crystal  space group  system  functional  remark  result  experimental value
Fe2 Ir1 Pd8  C2/m, #12  -  DFT-r2SCAN  -  mean distance from the Ir site to its 12 nearest neighbours 2.765 Å  -
Pt3 S4 Se4 Sn1  P3m1, #156  -  r2SCAN+D3(BJ)  -  formation energy -0.48 eV per atom  -
Au3 Ni1  I4/mmm, #139  -  rMS-RPBEl  doubtful: the average over energy may be far from the value at the Fermi level itself, and can even change the other way  density of states within about 0.2 eV of the Fermi level 0.602 states/eV per atom  -
Ge1 Hf1 Mn1 Rh1  F-43m, #216  -  BEEF-vdW  -  lowest optical phonon at the zone centre (negative if imaginary) 167.8 cm⁻¹  -
Al3 Fe2 Rh1 Ta3  P-62m, #189  -  DFT-HSE06  -  theoretical band gap 0.00 eV  -
cubic K2SnCl6  -  under biaxial strain of +2% in the (001) plane  DFT-r2SCAN  -  density 2.673 g/cm³; mean distance to the nearest neighbour 2.685 Å; shortest distance from Sn to its first shell of neighbours 2.432 Å; longest distance from Sn to its first shell of neighbours 2.450 Å; strain normal to the (001) plane -2.120 %  unstrained K2SnCl6 (cubic I1_1, Fm-3m): density 2.7 g/cm³
Nb2Sn3Pb  Fdd2  -  PET-MAD-S 1.6 (machine-learned potential)  -  volume 22.9 Å³ per atom  -
Gd1 H1 O1  R-3m, #166  -  DFT-r2SCAN  without LO-TO splitting  highest zone-center phonon 1073 cm⁻¹  -
Ca1 Cl6 K2 Pb1  Fm-3m, #225  -  PBEsol+D3(BJ)  doubtful: it includes the strain energy of another functional's geometry  formation energy -2.10 eV per atom  -
Ba2CaNbSe6  C2/m  -  DFT-r2SCAN  -  density of states within about 0.2 eV of the Fermi level 0.399 states/eV per atom  -
Cr7 Ga1  I4/mmm, #139  -  DFT-PBEsol  doubtful  elastic constant C13 94.55 GPa; elastic constant C33 345.4 GPa; elastic constant C44 113.7 GPa; largest spin moment on one atom 1.114 μB; Poisson's ratio (Hill average) 0.172; longitudinal speed of sound in a polycrystal 6.093 km/s  -
Cd1 Co1 Ga2 Sr1  P4/mmm, #123  -  DFT (LDA)  -  volume 20.1 Å³ per atom  -